Within DFT (PBEsol), Al5W3 (Pmmm, orthorhombic) (on the lattice of Nb3Al5) is found to have an electronic density of states near the Fermi level (within about 0.2 eV) of 0.693 states/eV per atom.
diamond cubic tin was studied in r2SCAN meta-GGA, where its electronic density of states near the Fermi level (within about 0.2 eV) equals 0.031 states/eV per atom.
MnPt3Fe2 (C2/m, monoclinic) was studied in HSE06 hybrid DFT (remark: not the ground state), where its electronic density of states near the Fermi level (within about 0.2 eV) equals 0.295 states/eV per atom, its DOS spin polarization near EF equals -40.19 % and its largest local magnetic moment (spin contribution) equals 4.322 μ_B.
Within r2SCAN meta-GGA, PdSe2F (C2221, orthorhombic) (+1% uniaxial strain along [100]) is found to have an electronic density of states near the Fermi level (within about 0.2 eV) of 0.483 states/eV per atom, an E_strained − E_unstrained of 0.213 meV atom⁻¹ and a uniaxial stress σ (positive in tension) of 0.401 GPa.
Within TASK, W2VN3 (Cm, monoclinic) is found to have an electronic density of states near the Fermi level (within about 0.2 eV) of 0.501 states/eV per atom.
Al3Ir2Rh (P4/mmm, tetragonal) was studied in M06-SX, where its electronic density of states near the Fermi level (within about 0.2 eV) equals 0.111 states/eV per atom.
Within r²SCAN+D4, AlLa2Te (Cmcm, orthorhombic) (on the lattice of La2InTe) is found to have an electronic density of states near the Fermi level (within about 0.2 eV) of 0.684 states/eV per atom.
TaPt2SSe5 (P3m1) (at 2 GPa) was studied in OFR2, where its electronic density of states near the Fermi level (within about 0.2 eV) equals 0.292 states/eV per atom.
CuIn (P63/mmc, hexagonal) (at 5 GPa) was studied in DFT-LDA, where its electronic density of states near the Fermi level (within about 0.2 eV) equals 0.430 states/eV per atom and its average vF equals 10.40 10⁵ m/s.
CuRuSrSi2 (I-4m2, tetragonal) was studied in AM05, where its electronic density of states near the Fermi level (within about 0.2 eV) equals 0.600 states/eV per atom.
Within HSE06 hybrid DFT, PdYP (P63/mmc, hexagonal) (+3% biaxial strain in the (0001) plane, other dimensions held) (remark: doubtful: the k-mesh, or the interpolation on it, may be too coarse) is found to have an electronic density of states near the Fermi level (within about 0.2 eV) of 0.266 states/eV per atom.
VHfS4 (P2/m, monoclinic) was studied in vdW-DF-C09, where its electronic density of states near the Fermi level (within about 0.2 eV) equals 0.479 states/eV per atom, its DOS spin polarization near EF equals 79.65 % and its largest local magnetic moment (spin contribution) equals 1.066 μ_B.
Within r²SCAN+SOC, Nb2Ta2CN (P3m1, trigonal) (-2% biaxial strain in the (0001) plane) is found to have an electronic density of states near the Fermi level (within about 0.2 eV) of 0.411 states/eV per atom, an E_strained − E_unstrained of 16.85 meV atom⁻¹ and a mean in-plane stress σ∥ (positive = tensile) of -10.06 GPa.
Zn2SnCdTe4 (C2/m, monoclinic) (+1% biaxial strain in the (010) plane) was studied in DFT (PBEsol), where its electronic density of states near the Fermi level (within about 0.2 eV) equals 0.172 states/eV per atom, its E_strained − E_unstrained equals 1.559 meV atom⁻¹ and its mean in-plane stress σ∥ (positive = tensile) equals 0.945 GPa.
Z-phase CrNbN (+1% uniaxial strain along [001]) was studied in DFT-LDA, where its electronic density of states near the Fermi level (within about 0.2 eV) equals 0.366 states/eV per atom, its E_strained − E_unstrained equals 1.615 meV atom⁻¹ and its uniaxial stress σ (positive in tension) equals 5.049 GPa.
RhCu3 (Pmmm) (on the lattice of AuCu3) was studied in DFT-LDA, where its electronic density of states near the Fermi level (within about 0.2 eV) equals 0.989 states/eV per atom, its average vF equals 2.870 10⁵ m/s and its largest local magnetic moment (spin contribution) equals 0.000 μ_B.
NbZr2TiN2 (Amm2) (on the lattice of HfZr2TiN2) was studied in r2SCAN meta-GGA, where its electronic density of states near the Fermi level (within about 0.2 eV) equals 0.440 states/eV per atom, its direction-averaged Drude plasma frequency equals 3.543 eV and its (ρλ)_avg over directions equals 16.69 10⁻¹⁶ Ω m².
Within optPBE-vdW, TaSi2 (Fddd) (+4.5% shear strain between [100] and [001]) is found to have an electronic density of states near the Fermi level (within about 0.2 eV) of 0.267 states/eV per atom, an E_strained − E_unstrained of 12.59 meV atom⁻¹ and a τ of 5.863 GPa.
CrNb5 (Cmmm, orthorhombic) (-1.2% biaxial strain in the (010) plane) was studied in DFT (PBEsol), where its electronic density of states near the Fermi level (within about 0.2 eV) equals 1.302 states/eV per atom, its E_strained − E_unstrained equals 1.878 meV atom⁻¹ and its mean in-plane stress σ∥ (positive = tensile) equals -1.521 GPa.
Within revTPSS, SrCuBi (P-6m2) is found to have an electronic density of states near the Fermi level (within about 0.2 eV) of 0.297 states/eV per atom and an average vF of 3.965 10⁵ m/s.
Within optB88-vdW, NbMoSe2Te2 (P3m1) is found to have an electronic density of states near the Fermi level (within about 0.2 eV) of 0.568 states/eV per atom and a largest local magnetic moment (spin contribution) of 0.027 μ_B.
Within r2SCAN meta-GGA, ordered Zr4Al0.5Ga0.5 (P4/m, tetragonal) is found to have an electronic density of states near the Fermi level (within about 0.2 eV) of 1.175 states/eV per atom.
CdSe (Fm-3m) was studied in SCAN (remark: doubtful: the average over energy may be far from the value at the Fermi level itself, and can even change the other way), where its electronic density of states near the Fermi level (within about 0.2 eV) equals 0.212 states/eV per atom and its average vF equals 3.335 10⁵ m/s.
Within BEEF-vdW, CoTiSi (P4/nmm, tetragonal) (at 15 GPa) is found to have an electronic density of states near the Fermi level (within about 0.2 eV) of 0.813 states/eV per atom.